Calculated properties

PBEsol on HSE06 geometries gives a defect pair of a barium-for-hafnium substitution and a carbon-for-oxygen substitution in baddeleyite-type HfO2 (charge +1, spin 1/2, on the O site with 3 Hf at a mean 2.08 Å, about C1 symmetry, nucleus: Ba with 8 O at 2.37 to 3.33 Å, part of the defect, 3.08 Å from the atom with the most spin) (remark: this charge is never the stable one) a quadrupole coupling eQVzz/h of ¹³⁷Ba of 172 MHz and a net spin on the atom (in its Voronoi cell) of 0.011 electrons.